First-principles data

ωB97M-V//ωB97X-D3(BJ) run on the gas-phase dissociation ZrCl3Br → ZrCl2Br + Cl (remark: not checked against measurements) finished: D_0 = 4.84 eV
transition-state theory on HSE06-D3(BJ)//r²SCAN+rVV10 run on bare silicon (001) wafer surface, 2×1 reconstructed, reaction AsH3(g) → AsH2* + H* (dissociative adsorption; AsH2 goes to the Si atom and H to the P atom) at the two atoms of one dimer (bare Si and bare P), surface supercell of 2.36 nm² (remark: r2SCAN+rVV10 missed its lab check on barriers; its electronic state is in doubt) finished: log10 r (r in s⁻¹ per free site), from the gas phase at 1 Torr and 400 °C = 2.9, log10 r (r in s⁻¹ per free site), from the gas phase at 1 Torr and 600 °C = 2.9, log10 r (r in s⁻¹ per free site), from the gas phase at 1 Torr and 800 °C = 3.0, log10 r (r in s⁻¹ per free site), from the gas phase at 1 Torr and 1000 °C = 3.1
HSE06 on r²SCAN geometries run on cadmium(II) selenide (space group F-43m, #216), hexagonal stacking band of 4 layers on (111), two interfaces together, periodic repeat of 57 Å (remark: not checked against measurements; a shift away from the gap comes only from the repetition) finished: theoretical decrease in band gap = 0.000 eV, ΔE_VBM (E_VBM minus that of the perfect crystal) = 0.012 eV, CBM shift relative to the perfect crystal = 0.012 eV
r2SCAN run on an O vacancy near the interface of SiO2 on Si(001) (model 2), 0.2 Å into the amorphous SiO2 from interface 1, at a site bonded to 2 Si, Fermi level at the VBM of Si, against O2 molecules (remark: one site in one model; not converged with the cell's size; not checked against measurements) finished: formation energy, charge state +2 = 8.03 eV
scalar-relativistic r²SCAN run on Rh–Pd pair (neutral atoms, isolated), different orbitals for different spins, lowest state found finished: total spin squared ⟨S²⟩ at an interatomic distance of 0.35 Å = 8.76, total spin squared ⟨S²⟩ at an interatomic distance of 0.4 Å = 3.78, total spin squared ⟨S²⟩ at an interatomic distance of 0.45 Å = 8.89, total spin squared ⟨S²⟩ at an interatomic distance of 0.5 Å = 2.19, total spin squared ⟨S²⟩ at an interatomic distance of 0.6 Å = 1.28, total spin squared ⟨S²⟩ at an interatomic distance of 0.7 Å = 1.79
LAK on r²SCAN geometries run on amorphous In-Ga-Zn oxide (In:Ga:Zn = 10:1:1), O atom (bonded to 4 In; 3.57 Å from the defect) at an O vacancy (charge +2; the missing O was bonded to 4 In; nearest metals In at 2.3 Å, In at 2.4 Å, In at 2.4 Å, In at 2.8 Å and In at 3.4 Å) (remark: such values missed their lab check; a learned potential made the glass) finished: ¹⁷O NMR quadrupolar coupling parameter C_Q = 1.89 MHz
r2SCAN run on Σ9 (111)/(-1-15)[1-10] asymmetric tilt grain boundary in CsCl-type NiAl (remark: not checked against measurements) finished: work of separation into two free surfaces = 3.71 J/m^2
r²SCAN+rVV10 on rescaled r²SCAN geometries run on AlOs (space group Pm-3m, #221), diffusion of interstitial C (remark: not checked against measurements) finished: activation barrier for 3D migration neglecting zero-point vibrational energy = 1.82 eV, activation energy for three-dimensional migration including r2SCAN zero-point energy = 1.80 eV